{"formula": "a single Cu adatom on Pt(111) under 1.5% of biaxial compression", "xc": "RPBE", "remark": "the same calculation in r2SCAN+rVV10 missed its lab check on metal adatoms", "adsorption energy from the free atom (negative if bound) [eV]": -2.725}